Calculated properties

r²SCAN run on tetragonal Ag2 Al1 In1 Pd2 Ti2 (space group No. 115) finished: electrons per atom (filled shells, In 5s) = 1.2, band centre from the Fermi level (filled shells, In 5s) = -6.46 eV, electrons per atom (filled shells, In 5p) = 2.7, band centre from the Fermi level (filled shells, In 5p) = -3.01 eV, electrons per atom (filled shells, Al 3p) = 2.7, band centre from the Fermi level (filled shells, Al 3p) = -3.23 eV
r²SCAN run on orthorhombic Au2 Cs3 F1 (space group No. 63) finished: electrons per atom (filled shells, Cs 5p) = 6.0, band centre from the valence band top (filled shells, Cs 5p) = -7.93 eV, electrons per atom (filled shells, Au 5d) = 10, band centre from the valence band top (filled shells, Au 5d) = -1.60 eV, electrons per atom (filled shells, F 2p) = 5.8, band centre from the valence band top (filled shells, F 2p) = -2.73 eV